DFT results

Calculations on an arsenic substitutional on nitrogen next to a gallium vacancy (AsN–VGa) in hexagonal GaN (charge -2, spin 1/2, about Cs symmetry, nucleus: Ga with 4 N at 1.94 to 1.95 Å, 5.41 Å from the atom with the most spin, mean of 2 alike) with HSE yield a quadrupole coupling eQVzz/h of ⁶⁹Ga of 3.02 MHz, a field-gradient asymmetry η of 0.56, a net spin on the atom (in its Voronoi cell) of 0.003 electrons, a net s spin on the atom (in its PAW sphere) of 0.001 electrons, a net p spin on the atom (in its PAW sphere) of 0.002 electrons and a net d spin on the atom (in its PAW sphere) of 0.001 electrons.
With PBEsol on HSE06 geometries, we obtain for a zinc substitutional on gallium (ZnGa) in β-Ga2O3 (C2/m, no. 12) (charge +1, spin 1, on the Ga site with 4 O at a mean 1.84 Å, about Cs symmetry, nucleus: Ga with 6 O at 1.92 to 2.06 Å, 2.04 Å from the atom with the most spin, mean of 2 alike) (remark: the sign means little, as η is near 1) a quadrupole coupling eQVzz/h of ⁶⁹Ga of 10.6 MHz.